First-principles data

Within DFT-PBEsol, tetragonal Th2N2Se (I4/mmm) (remark: doubtful) is found to have an electron effective mass of 0.33 m_e.

monoclinic Te2As2S (C2/m) (under biaxial strain of +1.2% in the (100) plane) was studied in DFT (LDA) (remark: doubtful: the gap is so narrow that the bands may be crossed or inverted), where its theoretical band-gap energy equals 0.08 eV.